monoclinic Pd$_8$PtIn$_2$ [C2/m] was studied in r2SCAN, where its states at the Fermi level per eV per atom of its element (Pd 4d) equals 0.55, its states at the Fermi level per eV per atom of its element (Pt 5d) equals 1.26, its states at the Fermi level per eV per atom of its element (In 5s) equals 0.054 and its states at the Fermi level per eV per atom of its element (In 5p) equals 0.19.
cubic Nb$_3$Zn$_3$C [Fd-3m] was studied in r2SCAN, where its states at the Fermi level per eV per atom of its element (Nb 4d) equals 0.60, its states at the Fermi level per eV per atom of its element (Zn 3d) equals 0.010 and its states at the Fermi level per eV per atom of its element (C 2p) equals 0.082.
Within r2SCAN, rhombohedral Ca$_3$Ni$_7$B$_2$ [R-3m] is found to have a states at the Fermi level per eV per atom of its element (Ca 3d) of 0.13, a states at the Fermi level per eV per atom of its element (Ni 3d) of 0.17 and a states at the Fermi level per eV per atom of its element (B 2p) of 0.18.
Within r2SCAN, tetragonal Ca$_4$MgAg [P4/mmm] is found to have a states at the Fermi level per eV per atom of its element (Ca 3d) of 0.84 and a states at the Fermi level per eV per atom of its element (Ag 4d) of 0.028.
tetragonal NbCuZn [I4mm] was studied in r2SCAN, where its states at the Fermi level per eV per atom of its element (Nb 4d) equals 0.99, its states at the Fermi level per eV per atom of its element (Cu 3d) equals 0.13 and its states at the Fermi level per eV per atom of its element (Zn 3d) equals 0.018.
Within r2SCAN, Mn6AlSi [P4/mmm] is found to have a states at the Fermi level per eV per atom of its element (Mn 3d) of 0.62, a states at the Fermi level per eV per atom of its element (Al 3p) of 0.17 and a states at the Fermi level per eV per atom of its element (Si 3p) of 0.097.
tetragonal Ti$_3$ZnAl$_2$ [P4/mmm] was studied in r2SCAN, where its states at the Fermi level per eV per atom of its element (Ti 3d) equals 0.77, its states at the Fermi level per eV per atom of its element (Zn 3d) equals 0.012 and its states at the Fermi level per eV per atom of its element (Al 3p) equals 0.14.
cubic SrLaAuSn [F-43m] was studied in r2SCAN, where its states at the Fermi level per eV per atom of its element (Sr 4d) equals 0.029, its states at the Fermi level per eV per atom of its element (La 5d) equals 0.074, its states at the Fermi level per eV per atom of its element (La 4f) equals 0.013, its states at the Fermi level per eV per atom of its element (Au 5d) equals 0.003, its states at the Fermi level per eV per atom of its element (Sn 5s) equals 0.005 and its states at the Fermi level per eV per atom of its element (Sn 5p) equals 0.022.
monoclinic CuIrTeO$_6$ [C2/c] was studied in r2SCAN+U, where its states at the Fermi level per eV per atom of its element (Cu 3d) equals 0.11, its states at the Fermi level per eV per atom of its element (Ir 5d) equals 1.44, its states at the Fermi level per eV per atom of its element (Te 5s) equals 0.016, its states at the Fermi level per eV per atom of its element (Te 5p) equals 0.028 and its states at the Fermi level per eV per atom of its element (O 2p) equals 0.17.
Within r2SCAN, tetragonal Y$_2$AgSi$_2$ [P4/mbm] is found to have a states at the Fermi level per eV per atom of its element (Y 4d) of 0.79, a states at the Fermi level per eV per atom of its element (Ag 4d) of 0.091 and a states at the Fermi level per eV per atom of its element (Si 3p) of 0.23.
Within r2SCAN, Mg4NiSb [Immm] is found to have a states at the Fermi level per eV per atom of its element (Ni 3d) of 0.42, a states at the Fermi level per eV per atom of its element (Sb 5s) of 0.055 and a states at the Fermi level per eV per atom of its element (Sb 5p) of 0.19.
HfZrBiP [P-3m1] was studied in r2SCAN, where its states at the Fermi level per eV per atom of its element (Hf 5d) equals 0.44, its states at the Fermi level per eV per atom of its element (Zr 4d) equals 0.42, its states at the Fermi level per eV per atom of its element (Bi 6s) equals 0.007, its states at the Fermi level per eV per atom of its element (Bi 6p) equals 0.049 and its states at the Fermi level per eV per atom of its element (P 3p) equals 0.020.
Within r2SCAN, tetragonal LaPd$_2$Zn$_4$ [P4$_2$/mnm] is found to have a states at the Fermi level per eV per atom of its element (La 5d) of 0.86, a states at the Fermi level per eV per atom of its element (La 4f) of 0.086, a states at the Fermi level per eV per atom of its element (Pd 4d) of 0.12 and a states at the Fermi level per eV per atom of its element (Zn 3d) of 0.007.
Hf3MnAl3Ge2 [P-62m] was studied in r2SCAN, where its states at the Fermi level per eV per atom of its element (Hf 5d) equals 0.59, its states at the Fermi level per eV per atom of its element (Mn 3d) equals 0.71, its states at the Fermi level per eV per atom of its element (Al 3p) equals 0.11, its states at the Fermi level per eV per atom of its element (Ge 4s) equals 0.005 and its states at the Fermi level per eV per atom of its element (Ge 4p) equals 0.063.
Within r2SCAN, orthorhombic Ti$_2$FeB$_2$ [Cmmm] is found to have a states at the Fermi level per eV per atom of its element (Ti 3d) of 0.55, a states at the Fermi level per eV per atom of its element (Fe 3d) of 0.69 and a states at the Fermi level per eV per atom of its element (B 2p) of 0.093.
hexagonal Hf$_2$Be$_{17}$ [P6$_3$/mmc] was studied in r2SCAN, where its states at the Fermi level per eV per atom of its element (Hf 5d) equals 0.38.
orthorhombic SrNi$_5$Sb$_3$ [Cmcm] was studied in r2SCAN, where its states at the Fermi level per eV per atom of its element (Sr 4d) equals 0.32, its states at the Fermi level per eV per atom of its element (Ni 3d) equals 0.59, its states at the Fermi level per eV per atom of its element (Sb 5s) equals 0.034 and its states at the Fermi level per eV per atom of its element (Sb 5p) equals 0.32.
Within r2SCAN, tetragonal Hf$_4$Ni$_{15}$Ga [P4/mmm] is found to have a states at the Fermi level per eV per atom of its element (Hf 5d) of 0.062, a states at the Fermi level per eV per atom of its element (Ni 3d) of 0.27, a states at the Fermi level per eV per atom of its element (Ga 4s) of 0.014 and a states at the Fermi level per eV per atom of its element (Ga 4p) of 0.073.
rhombohedral SrPd$_4$GaSn$_2$ [R-3m] was studied in r2SCAN, where its states at the Fermi level per eV per atom of its element (Sr 4d) equals 0.40, its states at the Fermi level per eV per atom of its element (Pd 4d) equals 0.26, its states at the Fermi level per eV per atom of its element (Ga 4s) equals 0.060, its states at the Fermi level per eV per atom of its element (Ga 4p) equals 0.30, its states at the Fermi level per eV per atom of its element (Sn 5s) equals 0.062 and its states at the Fermi level per eV per atom of its element (Sn 5p) equals 0.56.
tetragonal Y$_4$HfP$_5$ [I4/mmm] was studied in r2SCAN, where its states at the Fermi level per eV per atom of its element (Y 4d) equals 0.20, its states at the Fermi level per eV per atom of its element (Hf 5d) equals 0.50 and its states at the Fermi level per eV per atom of its element (P 3p) equals 0.072.
trigonal La$_{14}$Co$_3$Au$_6$ [P3m1] was studied in r2SCAN, where its states at the Fermi level per eV per atom of its element (La 5d) equals 1.12, its states at the Fermi level per eV per atom of its element (La 4f) equals 0.11, its states at the Fermi level per eV per atom of its element (Co 3d) equals 0.50 and its states at the Fermi level per eV per atom of its element (Au 5d) equals 0.053.
Within r2SCAN, hexagonal Yb$_3$Ni$_{13}$B$_2$ [P6/mmm] is found to have a states at the Fermi level per eV per atom of its element (Yb 5d) of 0.24, a states at the Fermi level per eV per atom of its element (Yb 4f) of 3.66, a states at the Fermi level per eV per atom of its element (Ni 3d) of 0.70 and a states at the Fermi level per eV per atom of its element (B 2p) of 0.21.
Fe2PdPt3 [Fddd] was studied in r2SCAN, where its states at the Fermi level per eV per atom of its element (Fe 3d) equals 0.52, its states at the Fermi level per eV per atom of its element (Pd 4d) equals 0.38 and its states at the Fermi level per eV per atom of its element (Pt 5d) equals 0.39.
tetragonal CrNi$_{12}$Ge$_3$ [P4/mmm] was studied in r2SCAN, where its states at the Fermi level per eV per atom of its element (Cr 3d) equals 0.94, its states at the Fermi level per eV per atom of its element (Ni 3d) equals 0.66, its states at the Fermi level per eV per atom of its element (Ge 4s) equals 0.018 and its states at the Fermi level per eV per atom of its element (Ge 4p) equals 0.099.
Within r2SCAN, orthorhombic VMo$_2$Si [Ama2] is found to have a states at the Fermi level per eV per atom of its element (V 3d) of 0.70, a states at the Fermi level per eV per atom of its element (Mo 4d) of 0.46 and a states at the Fermi level per eV per atom of its element (Si 3p) of 0.10.
trigonal CaLa$_2$N [P-3m1] was studied in r2SCAN+rVV10, where its states at the Fermi level per eV per atom of its element (Ca 3d) equals 0.31, its states at the Fermi level per eV per atom of its element (La 5d) equals 0.45, its states at the Fermi level per eV per atom of its element (La 4f) equals 0.058 and its states at the Fermi level per eV per atom of its element (N 2p) equals 0.055.
Within r2SCAN, Ba2Zn4GaAl3 [P-4m2] is found to have a states at the Fermi level per eV per atom of its element (Ba 5d) of 0.68, a states at the Fermi level per eV per atom of its element (Zn 3d) of 0.014, a states at the Fermi level per eV per atom of its element (Ga 4s) of 0.059, a states at the Fermi level per eV per atom of its element (Ga 4p) of 0.47 and a states at the Fermi level per eV per atom of its element (Al 3p) of 0.59.
orthorhombic Ca$_3$IrIn [Fmmm] was studied in r2SCAN, where its states at the Fermi level per eV per atom of its element (Ca 3d) equals 0.35, its states at the Fermi level per eV per atom of its element (Ir 5d) equals 0.28, its states at the Fermi level per eV per atom of its element (In 5s) equals 0.052 and its states at the Fermi level per eV per atom of its element (In 5p) equals 0.89.
Within r2SCAN, tetragonal Ni$_2$CoSi [P4/mmm] is found to have a states at the Fermi level per eV per atom of its element (Ni 3d) of 0.28, a states at the Fermi level per eV per atom of its element (Co 3d) of 0.58 and a states at the Fermi level per eV per atom of its element (Si 3p) of 0.049.
orthorhombic Sc$_4$FeGe$_8$ [Pmm2] was studied in r2SCAN, where its states at the Fermi level per eV per atom of its element (Sc 3d) equals 0.42, its states at the Fermi level per eV per atom of its element (Fe 3d) equals 0.81, its states at the Fermi level per eV per atom of its element (Ge 4s) equals 0.028 and its states at the Fermi level per eV per atom of its element (Ge 4p) equals 0.20.
orthorhombic Li$_4$Ba$_3$Bi$_4$ [Immm] was studied in r2SCAN+rVV10, where its states at the Fermi level per eV per atom of its element (Ba 5d) equals 0.11, its states at the Fermi level per eV per atom of its element (Bi 6s) equals 0.007 and its states at the Fermi level per eV per atom of its element (Bi 6p) equals 0.27.
Within r2SCAN, tetragonal SrPd$_2$As$_2$ [P4/mmm] is found to have a states at the Fermi level per eV per atom of its element (Sr 4d) of 0.17, a states at the Fermi level per eV per atom of its element (Pd 4d) of 0.20, a states at the Fermi level per eV per atom of its element (As 4s) of 0.052 and a states at the Fermi level per eV per atom of its element (As 4p) of 0.27.